(101) face of α-cristobalite (SiO<sub>2</sub>) bearing 4.9 single silanols (≡Si–OH) per square nanometre, reaction O-H* + AlBr3 → O-AlBr2* + HBr (first ligand exchange), 1.63 nm² cell by rev-vdW-DF2//r2SCAN+rVV10 (remark: not checked against measurements) => adsorption energy E<sub>ads</sub> of the reactant (negative = exothermic) -1.52 eV, energy of the separated products relative to the separated reactants -1.16 eV, ΔE (separated reactants → adsorbed products, before desorption) -1.49 eV, desorption energy of the gaseous byproduct 0.32 eV
hydroxyl-covered β-Ga<sub>2</sub>O<sub>3</sub>(010) surface bearing 5.8 terminal and 5.8 bridging OH groups nm⁻², reaction O-In(acac)2* + H2O → O-In(OH)(acac)* + Hacac (co-reactant's ligand exchange; following O-H* + In(acac)3 → O-In(acac)2* + Hacac; the grafted In is bonded to one O and two OH of the surface), 1.37 nm² cell by RPBE//r2SCAN+rVV10 (remark: not checked against measurements; the reference surface relaxed to a lower form) => E<sub>ads</sub> before reaction (negative = bound) -0.54 eV, overall reaction energy, from separated reactants to separated products -0.63 eV, reaction energy from separated reactants to separated products, best site found -1.26 eV, reaction energy ΔE, separated reactants → adsorbed products (before desorption) 0.72 eV, desorption energy E<sub>des</sub> (gaseous product) -1.35 eV
(0001)-oriented β-Si<sub>3</sub>N<sub>4</sub> covered by NH<sub>2</sub> and NH species at respective areal densities of 6.0 and 6.0 per nm², etch step (*N)2(*NH)Si(CF3) + HF(g) → (*N)2SiF(CF3) + *NH2 (HF breaking the Si-N back bond (to *NH)), 1.50 nm² cell by rev-vdW-DF2//r2SCAN+rVV10 (remark: not checked against measurements) => adsorption energy E<sub>ads</sub> before reaction (negative = exothermic) -0.76 eV
bare InP(110), reaction ZnEt2 → ZnEt* + Et* (dissociative adsorption), 1.47 nm² cell by RPBE//r2SCAN+rVV10 (remark: not checked against measurements) => E<sub>ads</sub> before reaction (negative = bound) 0.36 eV, reaction energy relative to the separated reactants -0.31 eV, best-site reaction energy, separated reactants to product (best of the sites found) -0.36 eV
fluorinated α-Al<sub>2</sub>O<sub>3</sub>(0001) with 10.2 F/nm², ligand transfer F* + AlCl(CH3)2 → Cl* + AlF(CH3)2, which hands Cl to a top Al atom (originally bonded to 2 O and 2 F; already with 1 Cl in place of as many F), 1.37 nm² cell by HSE06-D3(BJ)//r2SCAN+rVV10 (remark: not checked against measurements; the starting surface has a lower form) => E<sub>ads</sub> before reaction (negative = bound) -1.78 eV, net reaction energy including product desorption, relative to the separated reactants 0.90 eV
otherwise adsorbate-free InN(11-20) surface, reaction H2(g) + Cl* → H* + HCl(g) (exchange with a surface group; the molecule's H atom bonds to the surface group's Cl atom, and the rest of the molecule stays on the surface) at a surface In atom, a neighbouring N bears H, 1.40 nm² cell by HSE06-D3(BJ)//r2SCAN+rVV10 (remark: not checked against measurements) => E<sub>ads</sub> before reaction (negative = bound) -0.17 eV, overall reaction energy, from separated reactants to separated products 1.27 eV
H-passivated GaN(0001), except at the reaction site, reaction N2H4(g) + Cl* → N2H3* + HCl(g) (exchange with a surface group; the molecule's H atom bonds to the surface group's Cl atom, and the rest of the molecule stays on the surface) at a surface Ga atom, H on three top atoms in four, a neighbouring Ga bears H, 1.05 nm² cell by ωB97M-V//r2SCAN+rVV10 (remark: not checked against measurements) => E<sub>ads</sub> before reaction (negative = bound) -2.53 eV, overall reaction energy, from separated reactants to separated products -0.20 eV
Si<sub>0.5</sub>Ge<sub>0.5</sub>(100) with Si–OH and Ge–H on each Si–Ge dimer, placed on alternate sides of the dimer row, reaction O-H* + AlMe3 → O-AlMe2* + CH4 (first ligand exchange), 1.22 nm² cell by RPBE//r2SCAN+rVV10 (remark: not checked against measurements; one random arrangement of the alloy) => E<sub>ads</sub> before reaction (negative = bound) -0.20 eV, overall reaction energy, from separated reactants to separated products -1.48 eV, reaction energy ΔE, separated reactants → adsorbed products (before desorption) -1.41 eV, desorption energy E<sub>des</sub> (gaseous product) -0.07 eV
Si(100)-2×1 fully terminated by H–Si–Si–H dimers, reaction Si-H* + GaMe3 → Si-Me* + GaHMe2 (ligand's swap with surface hydrogen), 1.18 nm² cell by rev-vdW-DF2//r2SCAN+rVV10 (remark: not checked against measurements) => adsorption energy E<sub>ads</sub> of the reactant (negative = exothermic) -0.45 eV, energy of the separated products relative to the separated reactants -0.11 eV, overall reaction energy at the most favourable site found (isolated reactants → isolated products) -0.17 eV, ΔE (separated reactants → adsorbed products, before desorption) -0.49 eV, desorption energy of the gaseous byproduct 0.38 eV
bare monoclinic HfO2(001), etch step *HfF2 + HF(g) → *HfF2-F + H (on 1 O), where F is shared with Hf (HF splitting its H-F bond; once the site has reacted with 2 HF), 1.06 nm² cell by rev-vdW-DF2//r2SCAN+rVV10 (remark: not checked against measurements; the surface is metastable, as it has a lower form) => E<sub>ads</sub> before reaction (negative = bound) -0.48 eV
LaCl<sub>3</sub> (10-10), ligand transfer Cl* + HCOOH → HCOO* + HCl, which hands HCOO to a top La atom (originally bonded to 8 Cl), 1.96 nm² cell by r2SCAN+rVV10 (remark: not checked against measurements) => E<sub>ads</sub> before reaction (negative = bound) -1.12 eV, net reaction energy including product desorption, relative to the separated reactants -0.33 eV, reaction energy before product desorption, relative to the separated reactants -0.54 eV, desorption energy of the product molecule 0.22 eV
hydroxylated h-La<sub>2</sub>O<sub>3</sub>(0001) with 10.0 OH/nm², reaction O-H* + ZnEt2 → O-ZnEt* + C2H6 (first ligand exchange), 1.20 nm² cell by r2SCAN+rVV10 (remark: not checked against measurements) => E<sub>ads</sub> before reaction (negative = bound) -1.28 eV, overall reaction energy, from separated reactants to separated products -1.72 eV, reaction energy ΔE, separated reactants → adsorbed products (before desorption) -2.09 eV, desorption energy E<sub>des</sub> (gaseous product) 0.37 eV
Ge(100)-(2×1), with one H on each dimer atom, etch step (*Ge)2(*GeH)Ge• + CHF3(g) → (*Ge)2(*GeH)GeF + CHF2(g) (the dangling bond taking F from CHF3), 1.28 nm² cell by HSE06-D3(BJ)//r2SCAN+rVV10 (remark: not checked against measurements) => adsorption energy E<sub>ads</sub> before reaction (negative = exothermic) -0.18 eV, energy of the separated products relative to the separated reactants 0.70 eV, energy of the adsorbed products relative to the separated reactants 0.53 eV, desorption energy E<sub>des</sub> of the volatile product 0.18 eV
otherwise H-terminated diamond(001)-(2×1) surface, reaction H2O(g) → OH* + H* (dissociative adsorption) at the two atoms of one dimer (bare C and bare C), 1.01 nm² cell by HSE06-D3(BJ)//r2SCAN+rVV10 (remark: not checked against measurements) => E<sub>ads</sub> before reaction (negative = bound) -0.31 eV, reaction energy relative to the separated reactants -3.06 eV
α-AlF3(01-12) with one added AlF3 unit, ligand transfer F* + Ga(NMe2)3 → NMe2* + GaF(NMe2)2, which hands NMe2 to the added Al atom (originally bonded to 5 F), 1.92 nm² cell by ωB97M-V//r2SCAN+rVV10 (remark: not checked against measurements) => E<sub>ads</sub> before reaction (negative = bound) -2.34 eV, reaction energy before product desorption, relative to the separated reactants -2.24 eV, ΔE<sub>r</sub> between separated reactants and separated products, surface in its lowest-lying structure found -0.42 eV
(10-10) face of AlN with all outermost Al singly OH-terminated and all outermost N singly H-terminated, reaction O-H* + ZnEt2 → O-ZnEt* + C2H6 (first ligand exchange), 0.93 nm² cell by HSE06-D3(BJ)//r2SCAN+rVV10 (remark: not checked against measurements) => adsorption energy E<sub>ads</sub> of the reactant (negative = exothermic) -0.97 eV, energy of the separated products relative to the separated reactants -1.46 eV, ΔE (separated reactants → adsorbed products, before desorption) -1.77 eV, desorption energy of the gaseous byproduct 0.31 eV